DFT results

According to rev-vdW-DF2, Zn2P2Se6 [R-3] has a theoretical density of 4.84 g/cm³.
According to PBEsol, Y4PtAg3 [Im-3m] has a theoretical density of 8.17 g/cm³ and a density of states at the Fermi level of 0.60 per eV per atom.
According to r²SCAN+rVV10, Rb6OTe2 [P-3m1] has a theoretical density of 4.00 g/cm³ and an E_coh of 2.64 eV/atom.
At the r2SCAN level, TbS [Fm-3m] shows a theoretical density of 7.47 g/cm³ and a density of states at the Fermi level of 0.42 per eV per atom. As measured, it has a density of 7.56 g/cm³ (NaCl type).
According to PBEsol, HoBiThO2 [I4mm] has a theoretical density of 10.79 g/cm³.
According to r²SCAN+rVV10, LuCoRh2B2 [Cmmm] has a theoretical density of 10.72 g/cm³, an energy relative to the most stable decomposition products of 32 meV/atom, an E_coh of 6.30 eV/atom and a density of states at the Fermi level of 0.38 per eV per atom.
At the r2SCAN level, Li15Mg6Cu15Sb4 [P-3m1] shows a theoretical density of 4.42 g/cm³, an energy relative to the most stable decomposition products of 22 meV/atom, an E_coh of 2.90 eV/atom and a density of states at the Fermi level of 0.23 per eV per atom.
At the r2SCAN level, LiNiN [P-6m2] shows a theoretical density of 3.48 g/cm³ and an E_coh of 3.75 eV/atom.
According to r2SCAN, LaNi2 [I4_1/amd] has a theoretical density of 7.46 g/cm³, an E_coh of 4.67 eV/atom and a density of states at the Fermi level of 0.823 per eV per atom.
According to r2SCAN, LaYAu [Pnma] has a theoretical density of 8.21 g/cm³, an energy relative to the most stable decomposition products of 32 meV/atom, an E_coh of 4.46 eV/atom and a density of states at the Fermi level of 0.98 per eV per atom.
At the r2SCAN level, Ni4Pt2GaTe2 [I4mm] shows a theoretical density of 11.09 g/cm³, an energy relative to the most stable decomposition products of 86 meV/atom, an E_coh of 4.38 eV/atom and a density of states at the Fermi level of 0.54 per eV per atom.
At the PBE level, Ba4Ag3 [I-43d] shows a theoretical density of 5.15 g/cm³, an energy relative to the most stable decomposition products of 28 meV/atom, an E_coh of 2.38 eV/atom and a density of states at the Fermi level of 1.00 per eV per atom.
At the r²SCAN+rVV10 level, TlGeBrF2 [P2_1/m] shows a theoretical density of 5.60 g/cm³, an energy relative to the most stable decomposition products of 61 meV/atom and an E_coh of 3.62 eV/atom.
At the r2SCAN level, Sm2B3C2 [Cmmm] shows a theoretical density of 6.59 g/cm³, an energy relative to the most stable decomposition products of 6 meV/atom and a density of states at the Fermi level of 0.31 per eV per atom.
At the r2SCAN level, Th2SiAs3 [P-4m2] shows a theoretical density of 8.28 g/cm³, an energy relative to the most stable decomposition products of 203 meV/atom, an E_coh of 5.21 eV/atom and a density of states at the Fermi level of 0.38 per eV per atom.
According to PBE, Li3Ir [Fm-3m] has a theoretical density of 6.64 g/cm³, an energy relative to the most stable decomposition products of 170 meV/atom, an E_coh of 2.99 eV/atom and a density of states at the Fermi level of 0.20 per eV per atom.
At the r²SCAN+rVV10 level, CaAg2HgCl6 [R-3] shows a theoretical density of 4.47 g/cm³, an energy relative to the most stable decomposition products of 46 meV/atom and an E_coh of 3.04 eV/atom.
According to PBEsol, CaB5C [P4mm] has a theoretical density of 2.67 g/cm³ and a density of states at the Fermi level of 0.12 per eV per atom.
According to r2SCAN, Cs2Li2ZrPo4 [C2/m] has a theoretical density of 6.11 g/cm³, an energy relative to the most stable decomposition products of 13 meV/atom and an E_coh of 3.12 eV/atom.
According to r²SCAN+rVV10, LaPSeS3 [Pnnm] has a theoretical density of 3.86 g/cm³, an energy relative to the most stable decomposition products of 32 meV/atom and an E_coh of 4.53 eV/atom.
At the r2SCAN level, LiMgAlH6 [P321] shows a theoretical density of 1.35 g/cm³, an energy relative to the most stable decomposition products of -12 meV/atom and an E_coh of 2.57 eV/atom.
At the r2SCAN level, Zr4Al3 [P6/mmm] shows a theoretical density of 5.36 g/cm³, an E_coh of 5.30 eV/atom and a density of states at the Fermi level of 0.466 per eV per atom. Measurements on it find a density of 5.3 g/cm³ (theoretical density).
According to r²SCAN+rVV10, Ca2GaAlSi2 [P-6m2] has a theoretical density of 2.98 g/cm³, an energy relative to the most stable decomposition products of 18 meV/atom, an E_coh of 3.96 eV/atom and a density of states at the Fermi level of 0.30 per eV per atom.
According to r2SCAN, CaCu4P2 [R-3m] has a theoretical density of 5.74 g/cm³, an energy relative to the most stable decomposition products of 38 meV/atom, an E_coh of 3.97 eV/atom and a density of states at the Fermi level of 0.19 per eV per atom.
At the r2SCAN level, Sr2(O2)F2 [C2/m] shows a theoretical density of 4.52 g/cm³ and an E_coh of 4.98 eV/atom.
At the r²SCAN+rVV10 level, BaI3Br3 [Fmm2] shows a theoretical density of 4.40 g/cm³ and an E_coh of 2.59 eV/atom.
At the r2SCAN level, Pb4SeBr6 [Cm] shows a theoretical density of 6.57 g/cm³, an energy relative to the most stable decomposition products of 25 meV/atom and an E_coh of 2.95 eV/atom. When Pb4SeBr6 (orthorhombic, Imm2) is measured, the density is 6.886 g/cm³ (X-ray density).
At the r²SCAN+rVV10 level, YAgHg [P-6m2] shows a theoretical density of 9.85 g/cm³, an E_coh of 3.18 eV/atom and a density of states at the Fermi level of 0.47 per eV per atom.
According to r2SCAN, huntite-type TbAl3(BO3)4 has a theoretical density of 4.38 g/cm³ and an energy relative to the most stable decomposition products of -12 meV/atom.
According to r²SCAN+rVV10, Lu7Te [Cmcm] has a theoretical density of 10.16 g/cm³, an energy relative to the most stable decomposition products of 13 meV/atom, an E_coh of 4.67 eV/atom and a density of states at the Fermi level of 0.95 per eV per atom.
At the r2SCAN level, RhBe2Zn [Fm-3m] shows a theoretical density of 7.27 g/cm³, an energy relative to the most stable decomposition products of 107 meV/atom, an E_coh of 3.98 eV/atom and a density of states at the Fermi level of 0.34 per eV per atom.
At the PBEsol level, α-MoB2 [P6/mmm] shows a theoretical density of 7.55 g/cm³ and a density of states at the Fermi level of 0.49 per eV per atom. Experiment gives MoB2 (P6/mmm) a density of 7.8 g/cm³ (hexagonal).